Simulation summary

DD-RSH-CAM run on polar orthorhombic O2Zr, point defect Ti_i (remark: a lower state may be missing; this method missed its lab check on levels) finished: ZPL position for hole capture by a center of charge +3 = 3.36 eV, lattice relaxation energy for hole capture by the +3 charge state = 1.39 eV, avg. phonon energy (h⁺ capture at q = +3) = 69 meV, lower-bound Huang-Rhys factor for capture of a hole by the defect with charge +3 = 20.1, classical hole capture barrier from the configuration coordinate diagram (initial charge +3) = 0.70 eV, luminescence peak if a centre of charge +3 captures a hole radiatively = 1.97 eV
r2SCAN with HSE06 band edges + a polaron self-interaction correction run on tetragonal BaTiO3 in P4mm, Na on Ti's site (remark: the perfect host is probably unstable at 0 K) finished: zero-phonon transition energy for electron capture by the q = -2 defect = 2.88 eV, Franck–Condon relaxation energy on electron trapping by the -2 charge state = 1.15 eV, ⟨ħω⟩ (e⁻ capture, initial q = -2) = 56 meV, Huang–Rhys factor (lower bound) for electron capture in the -2 charge state = 20.3, configuration-coordinate crossing-point barrier for electron capture by the -2 charge state = 0.66 eV, PL band width W(300 K) for electron capture by the -2 state = 0.67 eV
r2SCAN with HSE06 band edges run on Si, point defect Pd_Si finished: ZPL position for hole capture by a center of charge -1 = 0.95 eV
r2SCAN with HSE06 band edges + a polaron self-interaction correction run on rutile O2Ti, point defect Nb_Ti (remark: this method missed its lab check on levels) finished: ZPL position for hole capture by a center of charge 0 = 3.21 eV, lattice relaxation energy for hole capture by the 0 charge state = 0.66 eV, avg. phonon energy (h⁺ capture at q = 0) = 80 meV, lower-bound Huang-Rhys factor for capture of a hole by the defect with charge 0 = 8.2, classical hole capture barrier from the configuration coordinate diagram (initial charge 0) = 2.46 eV, FWHM at 300 K of the luminescence from hole capture by a centre of charge 0 = 0.57 eV
r2SCAN with HSE06 band edges run on corundum-type Ga2O3, point defect P_i (remark: a lower state may be missing; an unsure finite-size correction) finished: ZPL position for hole capture by a center of charge +4 = 2.36 eV, lattice relaxation energy for hole capture by the +4 charge state = 2.01 eV
DD-RSH-CAM run on wurtzite AlN in P63mc, Ce on Al's site (remark: not checked against measurements) finished: ZPL position for hole capture by a center of charge 0 = 3.22 eV, lattice relaxation energy for hole capture by the 0 charge state = 0.88 eV, avg. phonon energy (h⁺ capture at q = 0) = 85 meV, lower-bound Huang-Rhys factor for capture of a hole by the defect with charge 0 = 10.4, classical hole capture barrier from the configuration coordinate diagram (initial charge 0) = 1.57 eV, luminescence peak if a centre of charge 0 captures a hole radiatively = 2.35 eV
r2SCAN with HSE06 band edges run on hexagonal La2O3 in P-3m1, trigonal, point defect Si_O, site 2d, coordinated by 4 La and 3 O at 2.60 Å on average (remark: an unsure finite-size correction) finished: zero-phonon transition energy for electron capture by the q = +5 defect = 2.66 eV, Franck–Condon relaxation energy on electron trapping by the +5 charge state = 1.89 eV, PL band width W(300 K) for electron capture by the +5 state = 0.75 eV
r2SCAN with HSE06 band edges run on C-type O3Y2, point defect Ti_Y, substitutional site 8a, coordination number 6 with O ligands, mean bond length at the site 2.28 Å (remark: this method missed its lab check on levels) finished: ZPL position for hole capture by a center of charge 0 = 3.98 eV, lattice relaxation energy for hole capture by the 0 charge state = 1.09 eV, avg. phonon energy (h⁺ capture at q = 0) = 62 meV, lower-bound Huang-Rhys factor for capture of a hole by the defect with charge 0 = 17.4, classical hole capture barrier from the configuration coordinate diagram (initial charge 0) = 1.93 eV, FWHM at 300 K of the luminescence from hole capture by a centre of charge 0 = 0.67 eV
r2SCAN with HSE06 band edges run on α-BeO, point defect Ta_Be (remark: an unsure finite-size correction) finished: zero-phonon transition energy for electron capture by the q = +2 defect = 5.09 eV, Franck–Condon relaxation energy on electron trapping by the +2 charge state = 1.19 eV, ⟨ħω⟩ (e⁻ capture, initial q = +2) = 107 meV, Huang–Rhys factor (lower bound) for electron capture in the +2 charge state = 11.1, configuration-coordinate crossing-point barrier for electron capture by the +2 charge state = 3.20 eV, PL band width W(300 K) for electron capture by the +2 state = 0.85 eV
r2SCAN+rVV10 with HSE06 band edges run on cubic AlAs4In3 in P-43m, cubic, point defect Ru_Al, chemically ordered alloy finished: ZPL position for hole capture by a center of charge 0 = 0.81 eV, lattice relaxation energy for hole capture by the 0 charge state = 0.15 eV, avg. phonon energy (h⁺ capture at q = 0) = 20 meV, lower-bound Huang-Rhys factor for capture of a hole by the defect with charge 0 = 7.6, classical hole capture barrier from the configuration coordinate diagram (initial charge 0) = 0.73 eV, FWHM at 300 K of the luminescence from hole capture by a centre of charge 0 = 0.21 eV
HSE run on AlSb, point defect Ti_Al (remark: this method missed its lab check on levels) finished: ZPL position for hole capture by a center of charge -1 = 0.94 eV
r2SCAN with HSE06 band edges run on Cu2O in Pn-3m, P on Cu's site finished: zero-phonon transition energy for electron capture by the q = +2 defect = 1.67 eV, Franck–Condon relaxation energy on electron trapping by the +2 charge state = 0.09 eV, PL band width W(300 K) for electron capture by the +2 state = 0.16 eV
r2SCAN with HSE06 band edges run on OZn, point defect Co_i (remark: a lower state may be missing) finished: ZPL position for hole capture by a center of charge +1 = 2.02 eV, lattice relaxation energy for hole capture by the +1 charge state = 1.36 eV, FWHM at 300 K of the luminescence from hole capture by a centre of charge +1 = 0.65 eV
r2SCAN with HSE06 band edges run on ZnInGaO4 in R3m, Fe on Ga's site (remark: this method missed its lab check on levels) finished: zero-phonon transition energy for electron capture by the q = +1 defect = 1.67 eV, Franck–Condon relaxation energy on electron trapping by the +1 charge state = 0.88 eV, ⟨ħω⟩ (e⁻ capture, initial q = +1) = 79 meV, Huang–Rhys factor (lower bound) for electron capture in the +1 charge state = 11.2, configuration-coordinate crossing-point barrier for electron capture by the +1 charge state = 0.18 eV, PL band width W(300 K) for electron capture by the +1 state = 0.65 eV
HSE run on 4H-SiC in P63mc, Cd on Si's site, on the 2b site with 4 C neighbours at a mean 1.89 Å finished: zero-phonon transition energy for electron capture by the q = -1 defect = 1.74 eV, Franck–Condon relaxation energy on electron trapping by the -1 charge state = 0.34 eV, ⟨ħω⟩ (e⁻ capture, initial q = -1) = 83 meV, Huang–Rhys factor (lower bound) for electron capture in the -1 charge state = 4.1, configuration-coordinate crossing-point barrier for electron capture by the -1 charge state = 1.43 eV, luminescence peak if a centre of charge -1 captures an electron radiatively = 1.40 eV
DD-RSH-CAM run on rhombohedral FOY, point defect S_O (remark: a charge may not be stable; the carriers may be the host's own) finished: ZPL position for hole capture by a center of charge -1 = 7.32 eV, lattice relaxation energy for hole capture by the -1 charge state = 1.22 eV, avg. phonon energy (h⁺ capture at q = -1) = 60 meV, lower-bound Huang-Rhys factor for capture of a hole by the defect with charge -1 = 20.2, classical hole capture barrier from the configuration coordinate diagram (initial charge -1) = 7.65 eV, luminescence peak if a centre of charge -1 captures a hole radiatively = 6.10 eV